First-principles data

| Crystal | Space group | Method | Remark | LaGaO₃–LaAlO₃ mixing energy (R-3c endmembers as reference) [meV atom⁻¹] |
|---|---|---|---|---|
| rhombohedral Al₃GaLa₄O₁₂ | R-3 | PBE+D3(BJ) | doubtful: it includes the strain energy of another functional's geometry | 4.603 |
| La2AlGaO6 | R-3 | PBE+D3 | doubtful: it includes the strain energy of another functional's geometry | 4.852 |